Simulation summary

Calculations on PdNiSi2 (Pmc2_1) (+2% uniaxial strain along [001]) with DFT (PBEsol) yield a longest Pd–neighbour distance in the first coordination sphere of 2.836 Å and a mean lateral strain ε_lat of -0.746 %.